Simulation summary

At the r2SCAN+rVV10 level, Na3(BH4)2 [R-3m] shows a crystal density of 1.07 g cm⁻³, a formation energy ΔEcp relative to the most competing phases of 42 meV per atom, an E_coh per atom of 2.99 eV atom⁻¹ and a density of states at the Fermi energy of 0.05 per eV per atom.
At the r2SCAN+U level, MnSnTeO6 [P321] shows a crystal density of 6.10 g cm⁻³ and a formation energy ΔEcp relative to the most competing phases of -8 meV per atom.